We ran r2SCAN+rVV10 on ordered Hf0.5Zr0.5O2 (P-4m2, #115) and found that its largest acousto-optic figure of merit for longitudinal sound is 1.31 10⁻¹⁵ s³/kg, its largest Brillouin figure n⁷p²/ρv is 84.0 10⁻⁹ m² s/kg, its change of the mean refractive index with pressure is 1.16 10⁻³ per GPa and its largest stress-optic coefficient is 4.41 per TPa.